Computed values

## bare Mo(110), Si atom (bonded to O and 3 C) of intact adsorbed SiMe3(OH), coverage 0.89 per nm²
RPBE ΔSCF on r²SCAN+rVV10 geometries results
remark: not checked against measurements; the hole is probably overscreened in this small cell
core-level Si 2p3/2 binding-energy shift (relative to Si bonded to O and 3 C in gaseous SiMe3(OH), after adding the adsorbate-free surface's work function): -0.35 eV

## cubic ordered Mg₀.₂₅Zn₀.₇₅Se [P4̄3m, No. 215], selenium-site silicon, ordered phase of the alloy, optimal growth conditions for incorporation, chemical potentials of 0 eV (Si) and -1.7 eV (Se) relative to their elemental references
r²SCAN with HSE06 band edges results
remark: not checked against measurements
formation energy with Fermi level at valence band top (charge +3): 1.09 eV
formation energy with Fermi level at valence band top (charge +2): 1.33 eV
formation energy with Fermi level at valence band top (charge +1): 2.03 eV
formation energy with Fermi level at valence band top (charge 0): 2.81 eV
formation energy with Fermi level at valence band top (charge -1): 4.17 eV
formation energy with Fermi level at valence band top (charge -2): 6.71 eV

## α-AlF3(01-12) at its sixfold site, reaction Al(CH3)* + 2 F* → Al vacancy + AlF2(CH3)(g) at a top Al atom (originally bonded to 6 F), 1.92 nm² cell
RPBE//r²SCAN+rVV10 results
remark: not checked against measurements
desorption energy of the etch product: 2.89 eV

## bare TiN(100), reaction Zr(NEtMe)4 → Zr(NEtMe)3* + NEtMe* (dissociative adsorption), 1.16 nm² cell
RPBE//r²SCAN+rVV10 results
remark: not checked against measurements
adsorption energy before reaction (negative if bound): 1.28 eV
reaction energy (from the separated reactants to the product): 1.62 eV
reaction energy (from the separated reactants to the product, at the best site found): 1.20 eV

## O vacancy holding two H in amorphous In-Zn oxide (In:Zn = 1:5), average over sites
HSE06 (relaxed in HSE06) + transition-state theory with r²SCAN prefactors results
remark: a learned potential made the glass; not checked against measurements; in r2SCAN it would probably ionise first at some sites; a larger cell would probably lower r2SCAN's barrier at most sites
log10 of the lowest-barrier hop's rate per second (charge 0, from two H on metals to H2, at 100 °C): -4.6
log10 of the lowest-barrier hop's rate per second (charge 0, from two H on metals to H2, at 250 °C): 0.6

## second transition state in the aqueous oxidation of the Si-As bond of SiF3-AsH2 (a cluster model of arsenic-doped silicon) by HO2⁻, 3 further explicit waters, etchant at 1 mol/L, multistep oxidation; at this point: As-O forms, Si-As breaks, O-O breaks and H transfer
B3LYP-D4/C-PCM results
Si-As distance (bond to the leaving group): 2.544 Å
magnitude of the imaginary frequency: 421 cm-1

## zinc telluride, zinc-site scandium
r²SCAN+rVV10 with HSE06 band edges + a polaron self-interaction correction results
remark: a charge may not be stable; this method missed its lab check on levels
zero phonon line (hole capture at charge 0): 1.68 eV
relaxation energy (hole capture at charge 0): 0.14 eV
emission width at 300 K (hole capture at charge 0): 0.20 eV

## zinc-blende InP [F-43m], Se on P's site next to a vacancy of P, charge +1, spin 1/2, about C1 symmetry, nucleus: P with 4 In at 2.55 to 2.56 Å, 2.55 Å from the atom with the most spin
PBEsol on HSE06 geometries results
remark: this charge is never the stable one; the isotropic part lacks core polarization; in a test radical the isotropic part was over 25% off the all-electron value
isotropic ³¹P hyperfine coupling a: 122 MHz
axial ³¹P hyperfine coupling b (A∥ = a + 2b): 20.4 MHz

## monoclinic hafnium dioxide, niobium-scandium pair (Nb_{Hf}–Sc_{Hf}), charge +1, spin 1/2, about C1 symmetry, nucleus: Hf with 7 O at 2.05 to 2.23 Å, 2.23 Å from the atom with the most spin
hybrid DFT (HSE06) results
remark: the isotropic part lacks core polarization
principal ¹⁷⁷Hf hyperfine value (smallest in size): -14.8 MHz
principal ¹⁷⁷Hf hyperfine value (middle in size): -15.6 MHz
principal ¹⁷⁷Hf hyperfine value (largest in size): -17.0 MHz

## breakdown of CH₃C already adsorbed on Al/Ru-terminated RuAl(110) into CH₃* and adsorbed C
rev-vdW-DF2 results
C-C distance in the transition state (breaking bond): 2.14 Å
magnitude of the transition state's imaginary frequency (rigid slab): 347 cm-1
net Bader charge on the adsorbate in the transition state: -0.83 e
zero-point correction to the forward barrier: -0.07 eV

## NiCl2(10-14), ligand transfer Cl* + SiI(CH3)3 → I* + SiCl(CH3)3, which hands I to a top Ni atom (originally bonded to 5 Cl), 1.44 nm² cell
r²SCAN+rVV10 results
remark: not checked against measurements; includes a rearrangement after desorption
desorption energy of the gaseous product: -0.12 eV

## non-crystalline In–Ga–Zn oxide with [In]:[Ga]:[Zn] = 3:1:1, O atom (bonded to 4 In; 3.41 Å from the defect) at an O vacancy holding one H (charge -1; as H on metal; the missing O was bonded to 4 In; nearest metals In at 2.1 Å, In at 2.1 Å, In at 2.5 Å, In at 2.6 Å and In at 2.8 Å)
HSE06 on r²SCAN geometries results
remark: such values missed their lab check; a learned potential made the glass; it may ionize in a larger cell; metals trap two of the electrons, and in HSE06 such forms are almost never as stable as charge +1
quadrupole coupling C_Q of ¹⁷O: -2.61 MHz

## amorphous In-Ga oxide (In:Ga = 2:1), Ga atom (bonded to 5 O at 1.89 to 2.10 Å), defect-free, quenched sample 3
LAK on r²SCAN geometries results
remark: such values missed their lab check; a learned potential made the glass
quadrupole coupling C_Q of ⁷¹Ga: 24.6 MHz

## H-saturated Si(100)-(2×1) dimer surface, one H per dimer atom, reaction Si-H* + VOCl3 → Si-VOCl2* + HCl (ligand exchange on a hydrogen-ended surface), 1.18 nm² supercell
HSE06-D3(BJ)//r²SCAN+rVV10 results
remark: not checked against measurements; includes a rearrangement after desorption
desorption energy of the gaseous product: -0.23 eV

## cubic metallic rhodium [Fm3̄m, No. 225], C_i-H_i defect pair, 108-site cell, pair separation 4.67 Å, no common host neighbours, C with 6 and H with 6 Rh neighbours
DFT (r2SCAN) results
change in the relaxation volume on pairing: 0.0 Å³
largest displacement of a host atom: 0.10 Å
Bader charge of C: -0.55 e
shortest C-Rh distance: 2.00 Å
Bader charge of H: -0.08 e
shortest H-Rh distance: 1.92 Å

## the gas-phase protolysis WH2Cp2 + CH3CH(CH3)OH → WH(CH3CH(CH3)O)Cp2 + H2
ωB97X-D3(BJ) results
W-O distance (new bond in the first product): 2.03 Å
W-O Mayer bond order (new bond in the first product): 0.84
Hirshfeld charge on the W in the first product: 0.33 e
H-H distance (new bond in the second product): 0.76 Å
H-H Mayer bond order (new bond in the second product): 1.00

## SnSSe on SnS₂ with the S plane at the interface (S-Sn-Se upward), midway between AbC AbC and AbC BcA stacking, stacking written from the bottom layer up, anion sites capitalized, lattice mismatch fully accommodated by strain
r²SCAN+rVV10 results
remark: not checked against measurements
energy relative to AbC AbC stacking: 21.16 meV per unit cell
interlayer spacing between the facing atomic planes: 3.197 Å
electrostatic potential step (vacuum above minus below): 302.0 mV

## Ni(CH₂CHCH₂)₂/AlH(CH₃)₂ thermal ALD of NiAl (Ni(CH₂CHCH₂)₂ dosed first) on Al-terminated NiAl(100), doses: 10 Pa for 2 s then 100 Pa for 10 s, with 5 s purges
a mean-field microkinetic model on optB88-vdW//rev-vdW-DF2 (worse than guessing on published processes) results
remark: this model missed its lab check; growth from the precursor alone may be false; the model has no sink for the precursor's carbon, so any that stays limits growth; saturation is unsure, as dense layers rebuild the surface; the cycles deposit an excess of the co-reactant's metal, with solid Al4C3 favoured; the co-reactant alone keeps depositing its own metal; not yet steady
net Al growth per cycle (100 °C): 4.9 atoms/nm²
net Ni growth per cycle (100 °C): 0.090 atoms/nm²

## amorphous In-Zn-O with In:Zn = 1:3, Zn atom (bonded to 4 O; 2.70 Å from the defect) at interstitial H (charge -1; as a hydroxyl; nearest metals Zn at 2.4 Å, Zn at 2.7 Å, Zn at 2.7 Å, In at 2.8 Å and In at 2.9 Å)
DFT (r2SCAN) results
remark: not checked against measurements; a learned potential made the glass; it may ionize in a larger cell; metals trap two of the electrons, and in HSE06 such forms are almost never as stable as charge +1; includes a lasting rearrangement of the glass; without the cell's charged background, about 0.2 eV higher per unit of positive charge; with the core hole its sign may differ
initial-state Zn 1s binding-energy shift (relative to its element's mean in the defect-free film): 0.06 eV
initial-state Zn 1s binding-energy shift (relative to the same atom without the defect): -0.01 eV

## Si₃H₈* dissociation to SiH₃SiH₂* and SiH₃* on the Si-terminated Mo₃Si(110) surface at a precoverage of 14.8 F nm⁻², supercell area of 1.35 nm²
RPBE//rev-vdW-DF2 results
remark: the layer has a lower arrangement that the search missed; the surface itself rearranges; counts from the reactant's rearranged layer; the top may be too high, as its layer is in a higher form than the reactant's; may include a further rebuilding of the surface; the barrier may be too low, as DFT didn't follow the whole path; an earlier saddle may be higher; it binds differently on the clean surface
energy of the transition state less that on the clean surface, both relative to the gas: 5.24 eV

## monoclinic gallia, calcium-indium pair (Ca_{Ga}–In_{Ga}), charge +1, spin 1, on the Ga site with 6 O at a mean 2.00 Å and the Ga site with 6 O at a mean 2.00 Å, about C1 symmetry, nucleus: In with 6 O at 2.07 to 2.22 Å, part of the defect, 3.76 Å from the atom with the most spin
r²SCAN on HSE06 geometries results
remark: the isotropic part lacks core polarization
isotropic ¹¹⁵In hyperfine coupling a: -3.55 MHz
axial ¹¹⁵In hyperfine coupling b (A∥ = a + 2b): 0.23 MHz

## GaAl7N8 [Cm], Gd on Ga's site, an ordered alloy
r²SCAN with HSE06 band edges results
highest stable charge: 1 e
lowest stable charge: 0.00 e

## gas-phase ligand-exchange reaction TiBr₄ + GeH₄ → TiHBr₃ + GeH₃Br
ωB97X-D3(BJ) results
Ti-H distance (new bond in the first product): 1.65 Å
Ti-H Mayer bond order (new bond in the first product): 0.97
Hirshfeld charge on the Ti in the first product: 0.34 e
Ge-Br distance (new bond in the second product): 2.30 Å
Ge-Br Mayer bond order (new bond in the second product): 1.01
Hirshfeld charge on the Ge in the second product: 0.30 e

## 4H-SiC [P63mc], Sc on Si's site next to Ti on Si's site, 4H polytype, charge 0, spin 1/2, on the quasi-cubic site of Si and the quasi-cubic site of Si, about C1 symmetry, nucleus: C with 4 Si at 1.90 to 1.93 Å, 3.19 Å from the atom with the most spin
r²SCAN on HSE06 geometries results
net spin on the atom (in its Voronoi cell): 0.030 electrons